DFT results

crystal & space group & case & measured & functional & result \\
\hline
orthorhombic IrSSb & Pca2_1, no. 29 & - & - & rev-vdW-DF2 & energy of formation -0.49 eV/atom \\
monoclinic As2BaMn2O9 & C2, no. 5 & - & - & r2SCAN+U & calculated band gap 1.85 eV \\
inverse spinel Fe2NiO4 & Imma, no. 74 & - & Fe2NiO4 (trevorite, Fd-3m): refractive index 2.3 (at 589 nm) & r2SCAN+U with independent particles and r2SCAN+U's gap, at long wavelengths & long-wave birefringence by independent particles 0.083; long-wave refractive index by independent particles 2.37 \\
triclinic AuO8RbS2 & P-1, no. 2 & - & - & HSE06+D3 & net moment 0.00 μB/atom \\
tetragonal Ni2O4Sc(101) slab & I4_1/a, no. 88 & - & - & r2SCAN & surface energy 1.44 J/m2 \\
monoclinic SSeSi & P2_1/c, no. 14 & - & - & HSE06 & calculated least direct gap 3.59 eV \\
Pt2In & I41/amd & (001) surface & - & r2SCAN & surface energy 1.07 J/m2 \\
cubic Ca3Ni4Si4 & I-43m, no. 217 & - & - & r2SCAN & volume 16.6 Å³/atom \\